{"compound": "gaseous HfCpMe", "system": "name: (cyclopentadienyl)(methyl)hafnium", "method": "ωB97M-V without VV10//ωB97X-D3(BJ)", "remark": "spin-contaminated", "μ [D]": 1.82}
{"compound": "gaseous HfF4", "system": "name: hafnium tetrafluoride", "method": "ωB97X-D3(BJ)", "Hf–F distance (center to ligand) [Å]": 1.904, "smallest F–Hf–F bond angle [°]": 109, "largest angle subtended at Hf by two F atoms [°]": 110}
{"compound": "(0001)-oriented wurtzite Al0.67Sc0.33N between shorted (111)-oriented platinum electrodes", "system": "8 cation planes thick, ordered alloy with zigzag chains of the rarer cation, fcc Pt strained to fit the film, abrupt single-domain model, with 1/3 N removed and 1/3 O added for each outermost cation at its top interface", "method": "LDA on r2SCAN+rVV10 geometries", "remark": "not checked against measurements; such voltages were far off in lab checks, mostly with the wrong sign", "(φn^top − φn^bottom)/e at zero displacement field [V]": -0.23}
{"compound": "gaseous ScBr", "system": "name: scandium monobromide", "method": "binary-encounter-Bethe (BEB) theory on Hartree-Fock orbitals with an ωB97M-V threshold", "remark": "not checked against measurements; Hartree-Fock's electronic state may differ from DFT's; a ground state's spin is unsure", "σ_max (total electron-impact ionization) [Å²]": 9.18, "electron kinetic energy at the ionisation cross-section peak (E_peak) [eV]": 52}
{"compound": "Si–Cl scission by aqueous OH⁻ in Si(OSiH3)(OH)2-Cl (cluster model for residual chlorine in SiO2)", "system": "3 further explicit waters, etchant at 1 mol/L, direct path with no adduct", "method": "DLPNO-CCSD(T)/CBS//B3LYP-D4 plus ωB97M-V/SMD solvation", "remark": "this method missed its lab check; the change with temperature is unreliable", "log10 of the Eyring rate constant per bond (s⁻¹) at 80 °C and 1 M etchant": 5.0}
{"compound": "TiN(111), with a full layer of O in the places of the next N, after adsorbing 9.7 Cl per nm²", "system": "reaction HCl(g) → Cl(surface) + 1/2 H2(g), 0.93 nm² cell", "method": "rev-vdW-DF2//r2SCAN+rVV10", "remark": "not checked against measurements; a rebuilt layer, which a real surface needn't reach", "mean differential reaction energy over the range from zero to this coverage [eV]": -0.46}
{"compound": "Si–C bond cleavage in the SiC or SiCO cluster model Si(OH)3-C(SiH3)3 by OH⁻ in aqueous solution", "system": "3 further explicit waters, etchant at 1 mol/L, associative path", "method": "r2SCAN-D4/SMD//B3LYP-D4", "remark": "this method missed its lab check", "ΔGRC relative to isolated reactants (T = 25 °C) [kJ mol⁻¹]": -26.1, "ΔG‡(TS1) vs. separated reactants (Si–O formation, 25 °C) [kJ mol⁻¹]": 36.3, "relative Gibbs energy of the intermediate adduct (25 °C, separated reactants taken as zero) [kJ mol⁻¹]": 17.6, "ΔG‡(TS2) with respect to the separated reactants for Si–C scission with H transfer at 25 °C [kJ mol⁻¹]": 39.8, "ΔGPC relative to isolated reactants (T = 25 °C) [kJ mol⁻¹]": -86.6}
{"compound": "Al–O bond-breaking reaction between the Al silicate model cluster [Al(OH)3-OSi(OH)3]⁻ and HF2⁻ in aqueous medium", "system": "3 further explicit waters, etchant at 1 mol/L, a path on which the metal first binds the new group", "method": "ωB97M-V/SMD//B3LYP-D4", "remark": "this method missed its lab check; continuum solvation is poor at so high a charge; the metal has fewer neighbors than in many solids, so may react far more easily than its film; the metal may hold too few waters; ωB97M-V's barriers on metals are below measured ones; forms with a further bridge, which can be much lower, were left out", "ΔG‡(25 °C, largest rise from reactants or any earlier minimum) [kJ mol⁻¹]": 44.3, "log10 of the Eyring rate constant per bond (s⁻¹) at 25 °C and 1 M etchant": 5.0}